| Crystal | Space group | Functional | ε∞ | Ionic dielectric constant | Refr. index | Birefringence | Reflectivity below the band gap | Clamped-ion polarisability [Å³ per formula unit] |
|---|---|---|---|---|---|---|---|---|
| Cd2 Se1 Te1 | P3m1, #156 | r2SCAN and r2SCAN+rVV10 | 7.01 | 3.17 | 2.65 | 0.023 | 0.204 | 20.0 |